First-principles data

NaNCO (space group Cm) by SCAN → hole eff. mass (directional harmonic avg.) 2.566 m0
Na$_2$TaNbO$_6$ (space group R3) by vdW-DF-cx (remark: doubtful) → hole eff. mass (directional harmonic avg.) 3.415 m0
Cd$_3$HgSTe$_2$Se (space group Cm) by DFT (r2SCAN) → hole eff. mass (directional harmonic avg.) 0.166 m0, G$_H$ 14.13 GPa, polycrystalline Young's modulus (Hill) 38.44 GPa, highest phonon frequency at q = 0 for the cell used in the calculation 245.8 cm⁻¹, ν$_H$ 0.360, v$_L$ (polycrystal) 3.276 km/s
BN (space group P$\bar{6}$m2), nanosheet, 4 monolayers by rev-vdW-DF2 → hole eff. mass (directional harmonic avg.) 0.934 m0
Al$_2$Ga$_2$PAs$_2$Sb (space group P2) by DFT-PBE → hole eff. mass (directional harmonic avg.) 0.124 m0, G$_H$ 38.15 GPa, polycrystalline Young's modulus (Hill) 94.93 GPa, highest phonon frequency at q = 0 for the cell used in the calculation 375.0 cm⁻¹, mixing enthalpy with respect to P$\bar{4}$2m Ga$_4$PAs$_2$Sb and P$\bar{4}$2m Al$_4$PAs$_2$Sb 2.990 meV/atom, ν$_H$ 0.244
HfSn$_2$GeO$_8$ (space group Immm) by vdW-DF-cx → hole eff. mass (directional harmonic avg.) 1.695 m0
Sc$_3$InAlN$_5$ (space group I4mm) by RPBE → hole eff. mass (directional harmonic avg.) 0.348 m0
rucklidgeite (PbBi$_2$Te$_4$), nanosheet, 2 monolayers by LAK → hole eff. mass (directional harmonic avg.) 0.348 m0
zinc-blende InP (space group F-43m) by GLLB-SC → hole eff. mass (directional harmonic avg.) 0.180 m0 [measured: hole mass = 0.64 m_e (weighted average)]
Ba$_4$SeS$_7$ (space group P1) by DFT (LDA) → hole eff. mass (directional harmonic avg.) 1.296 m0, G$_H$ 13.36 GPa, polycrystalline Young's modulus (Hill) 36.43 GPa, highest phonon frequency at q = 0 for the cell used in the calculation 465.1 cm⁻¹, mixing enthalpy with respect to C2/c BaSe$_2$ and C2/c BaS$_2$ 5.810 meV/atom, ν$_H$ 0.363
Be$_2$ZnCdSe$_3$Te (space group Pmm2) by DFT-PBE (remark: doubtful) → hole eff. mass (directional harmonic avg.) 0.532 m0
Sn$_2$GeSeTe$_2$ (space group P3m1) by GLLB-SC → hole eff. mass (directional harmonic avg.) 0.284 m0
MgCdZnS$_2$O (space group Cmc2$_1$) by DFT-PBE → hole eff. mass (directional harmonic avg.) 0.630 m0, mixing enthalpy with respect to Cmc21 MgCdZnO$_3$ and Cmc21 MgCdZnS$_3$ 9.090 meV/atom
AuSbO4 (space group C2/c) by DFT-PBE (remark: doubtful) → hole eff. mass (directional harmonic avg.) 4.088 m0
Pb$_4$HfSnSb$_2$O$_{13}$ (space group Cm) by DFT (LDA) (remark: doubtful) → hole eff. mass (directional harmonic avg.) 1.352 m0
W$_3$S$_5$Se (space group Cm), nanosheet, 2 monolayers by PBE+D3(BJ) → hole eff. mass (directional harmonic avg.) 0.983 m0
WMoS$_3$Se (space group Cm), nanosheet, layer number N = 1 by DFT (LDA) → hole eff. mass (directional harmonic avg.) 0.520 m0
Tl$_3$NSeS$_2$ (space group Cm) by DFT-PBE (remark: doubtful: the gap is so narrow that the bands may be inverted) → hole eff. mass (directional harmonic avg.) 0.908 m0
HfSn$_2$Se$_6$ (space group C2/m), nanosheet, 2 monolayers by PBE+D3(BJ) (remark: doubtful: the gap is so narrow that the bands may be inverted) → hole eff. mass (directional harmonic avg.) 0.268 m0
2H-GaS by DFT (LDA) → hole eff. mass (directional harmonic avg.) 0.345 m0
PdSeO$_3$ (space group P2$_1$/m) by rev-vdW-DF2 → hole eff. mass (directional harmonic avg.) 2.160 m0
In$_2$AlGaS$_6$ (space group R3) by PBE+D2 → hole eff. mass (directional harmonic avg.) 0.657 m0
Cs$_2$LiGaHF$_5$ (space group Cm) by DFT-PBEsol (remark: doubtful) → hole eff. mass (directional harmonic avg.) 7.550 m0
K$_2$Na$_2$H$_4$Se$_3$S (space group Cm) by DFT (r2SCAN) → hole eff. mass (directional harmonic avg.) 0.903 m0, mixing enthalpy with respect to Pm KNaH$_2$S$_2$ and Pm KNaH$_2$Se$_2$ 1.689 meV/atom
AuI (space group P4$_2$/ncm), nanosheet, layer number N = 1 by DFT (LDA) → hole eff. mass (directional harmonic avg.) 0.406 m0
Cd$_4$SeS$_2$Te (space group Pm) by WC (remark: doubtful) → hole eff. mass (directional harmonic avg.) 0.514 m0
Sc2InAlGaN5 (space group Cm) by r²SCAN+D3(BJ) → hole eff. mass (directional harmonic avg.) 0.532 m0
Mg$_2$Cd$_4$SSe$_5$ (space group P3m1) by r²SCAN+rVV10 → hole eff. mass (directional harmonic avg.) 0.420 m0
Ba$_4$SeS$_3$ (space group Pm$\bar{3}$m) by PBEsol+D3 → hole eff. mass (directional harmonic avg.) 0.472 m0, G$_H$ 25.45 GPa, polycrystalline Young's modulus (Hill) 64.37 GPa, mixing enthalpy with respect to Fm$\bar{3}$m BaS and Fm$\bar{3}$m BaSe 9.620 meV/atom, ν$_H$ 0.265, v$_L$ (polycrystal) 4.131 km/s
WMoS$_2$Te$_2$ (space group Cm), nanosheet, 2 monolayers by rev-vdW-DF2 → hole eff. mass (directional harmonic avg.) 1.815 m0
Ge2SeTe (space group P21/m) by DFT-PBEsol → hole eff. mass (directional harmonic avg.) 0.471 m0
LiZnPTe3Se (space group P1) by DFT-PBEsol (remark: doubtful: the cells may differ in a second way, such as a distortion that only some of them made, so their differences needn't come from the stated change) → hole eff. mass (directional harmonic avg.) 0.309 m0